Simulation summary

GaNi2Y2 in Immm ((001)-plane biaxial strain: -0.75%) was studied in hybrid DFT (HSE06), where its volume equals 18.3 Å³/atom.